First-principles data

formula, system, theory, net spin on the atom (in its Voronoi cell) [electrons]
diamond cubic Si, "manganese interstitial defect, charge 0, spin 3/2, about C3v symmetry, nucleus: Mn with 10 Si at 2.42 to 2.79 Å, part of the defect and with the most spin", r2SCAN on HSE06 geometries, 3.189